DFT results

| Crystal | System | Method | Remark | Change in transition-state energy from the clean surface, with both energies relative to the gas [eV] |
|---|---|---|---|---|
| reaction HCOOH* → CHOH* + O* on Mo(110) with 1.1 toluene per nm² preadsorbed | surface cell area 1.75 nm² | optB88-vdW//rev-vdW-DF2 | the same calculation in rev-vdW-DF2 missed its lab check on clean surfaces' barriers; the clean surface's cell may differ in width | 0.11 |
| CH3OH(ads) → CH3O(ads) + H(ads) on Ru(0001) with 1.3 nm⁻² of preadsorbed 2,3-dimethylbutadiene | 1.59 nm² cell, dmbd: 2,3-dimethylbutadiene | rev-vdW-DF2 | this method missed its lab check on clean surfaces' barriers; the clean surface's cell may differ in width | -0.05 |